Simulation summary

## Rb₂Bi₄Se₇ (space group P2₁/m, monoclinic)
r2SCAN+rVV10 results
shear modulus: 18 GPa
Young's modulus: 46 GPa

## DyNiZn (space group P-62m)
r2SCAN results
shear modulus: 34 GPa
Young's modulus: 91 GPa

## Fe₄₇AlGe₁₆ (space group I4/mmm, tetragonal)
r2SCAN results
shear modulus: 72 GPa
Young's modulus: 189 GPa

## double perovskite La₂MgIrO₆
r2SCAN results
shear modulus: 66 GPa
Young's modulus: 174 GPa

## Cu₂MnTe₂ (space group F4̄3m, cubic)
r2SCAN+rVV10 results
shear modulus: 22 GPa
Young's modulus: 60 GPa

## Ca₃₅WN₁₂Te₁₈ (space group P1, triclinic)
r2SCAN+rVV10 results
shear modulus: 33 GPa
Young's modulus: 81 GPa

## Pd₁₃Te₃ (space group Fd3̄m, cubic)
r2SCAN results
shear modulus: 25 GPa
Young's modulus: 71 GPa

## Zn₂ScSbO₆ (space group R3, rhombohedral)
r2SCAN results
shear modulus: 84 GPa
Young's modulus: 219 GPa

## Y12Si5S28 (space group P1)
r2SCAN results
shear modulus: 34 GPa
Young's modulus: 88 GPa

## Sc₅O₆ (space group C2/m, monoclinic)
r2SCAN+rVV10 results
shear modulus: 108 GPa
Young's modulus: 268 GPa

## TbZn₂Ga₂ (space group I4/mmm, tetragonal)
r2SCAN results
shear modulus: 57 GPa
Young's modulus: 141 GPa

## Ti6N (space group P-31c)
r2SCAN results
shear modulus: 59 GPa
Young's modulus: 156 GPa

## CeHf₃O₈ (space group P1̄, triclinic)
r2SCAN results
shear modulus: 68 GPa
Young's modulus: 173 GPa

## MnPt₇ (space group Fm3̄m, cubic)
r2SCAN+rVV10 results
shear modulus: 77 GPa
Young's modulus: 211 GPa

## Hf6BeSb2 (space group P-62m)
r2SCAN+rVV10 results
shear modulus: 82 GPa
Young's modulus: 204 GPa

## LiCdInSe₃ (space group P2₁, monoclinic)
r2SCAN+rVV10 results
shear modulus: 14 GPa
Young's modulus: 38 GPa